DFT results

With DFT (PBEsol), we obtain for Zr₂C (R3̄m) a θ_D from the mean sound velocity of 431.4 K.
With optB88-vdW, we obtain for Pt₄AgTiCu₄ (Pmmm) (-4.5% isotropic strain within the (100) plane) a N(E) within ~0.2 eV of E_F of 0.413 states/eV per atom, a strain energy of 34.24 meV/atom and an average in-plane normal stress (+ tensile, − compressive) of -8.217 GPa.
With r2SCAN meta-GGA, we obtain for AuPd₂ (I4/mmm) (remark: doubtful: two programs disagree under PBEsol) a density of 14.33 g/cm3.
Calculations on MnCd₃O₄ (Pmmm) with HSEsol (remark: not the ground state) yield a volume of 12.2 Å^3/atom.